[r²SCAN+D4] K2AcLaS4 (P2/m), neutral Ac vacancy, 32-atom cell, from the pure elements: defect formation energy = 11.0 eV
[DFT-HSE06] tetragonal Y2TiNbSi2 (P-4m2), neutral antisite titanium on the niobium sublattice, 24-site supercell, all Δμ = 0 relative to the elemental phases (remark: doubtful: it includes the strain energy of another functional's geometry): defect formation energy = -0.2 eV